r2SCAN+rVV10//rev-vdW-DF2 predicts that the reaction MoCp(CO)* → Mo(CO)* + (Cp)* on Mo(111) (remark: the same calculation in rev-vdW-DF2 missed its lab check) has an activation barrier from the adsorbed reactant of 0.74 eV.

RPBE//rev-vdW-DF2 predicts that the reaction NHN* → N2* + H* on Ru(0001) has an activation barrier from the adsorbed reactant of 0.95 eV.

r2SCAN+rVV10//rev-vdW-DF2 gives formation of cyclo[CCCHCHCHCH]* and H* from cyclo[CCHCHCHCHCH]* on the Ir(111) facet (remark: the same calculation in rev-vdW-DF2 missed its lab check) an activation barrier from the adsorbed reactant of 1.17 eV.

optB88-vdW//rev-vdW-DF2 gives Rh(cyclo-C(CH2)CHCHCHCH)* → Rh* + cyclo-C(CH2)CHCHCHCH* on Rh(211) (remark: the same calculation in rev-vdW-DF2 missed its lab check) an activation barrier from the adsorbed reactant of 0.48 eV.